1. Ba3Sc4O9 (R-3m, no. 166): r²SCAN lattice parameter a 5.789 angstrom, cell parameter along the c axis 23.82 angstrom
2. 4Hc-TaSe2, Si_Se (site 2 of 4), doped with 12.5% silicon: MGGAC average DOS within approximately ±0.4 eV of the Fermi level 0.594 states/eV per atom
3. (110) Zn3Al surface (P4/mmm, no. 123), thickness t = 11.8 Å: mBEEF (remark: doubtful: it includes the strain energy of another functional's geometry) surface formation energy 1.05 J/m2
4. MgGdAg (P-62m, no. 189): SevenNet-0 (machine-learned potential) (remark: not the ground state) incompressibility 53 GPa
5. Mg5GaSn (P4/mmm, no. 123), Cd_Ga, substitution level 1/8: SG4 energy of substitution 0.39 eV
6. Nb3Al2C (P4132), Cr substituting for Nb, 1 in 24: HSE (remark: doubtful: it includes the strain energy of another functional's geometry) energy of substitution 1.66 eV
7. RbF2 (I4/mmm, no. 139): HISS average DOS within approximately ±0.4 eV of the Fermi level 0.831 states/eV per atom
8. TaIr (Pmma, no. 51): rev-vdW-DF2 average DOS within approximately ±0.4 eV of the Fermi level 0.779 states/eV per atom
9. (100) Ba3Sr2Pd surface (Immm, no. 71), thickness t = 8.7 Å: r²SCAN average nearest-neighbor distance ⟨d_NN⟩ 3.436 angstrom, vertical distance between the film's topmost and bottommost nuclei 7.134 angstrom, shortest interatomic distance d_min 3.021 angstrom
10. Si2S3Se (Cm, no. 8): r²SCAN+D3(BJ) formation energy from the elements -0.74 eV/atom
11. FeCoPI (Pmm2, no. 25), 2D sheet, 1 monolayer: rev-vdW-DF2 formation energy from the elements 0.02 eV/atom
12. Ag3PtAlGa (Pm, no. 6): GGA-PBEsol calculated band gap E_g 0.00 eV
13. (001) lacunar spinel V4GeSe8 surface (F-43m, no. 216), thickness t = 15.1 Å: GGA-PBEsol average DOS within approximately ±0.2 eV of the Fermi level 0.469 states/eV per atom, spin polarization near E_F -16.12 %, maximum local spin moment 1.054 Bohr magnetons
14. La3AlO (Pm-3m, no. 221), N_O, substitution level 1/8: r²SCAN energy of substitution 2.72 eV
15. Fe4NiPt5Cu2 (I4/mmm, no. 139): SevenNet-0 (machine-learned potential) atomic volume 13.3 A^3/atom
16. (100) WSi2C3 surface (Imm2, no. 44), thickness t = 6.1 Å: PET-OMat-S (machine-learned potential) surface formation energy 1.84 J/m2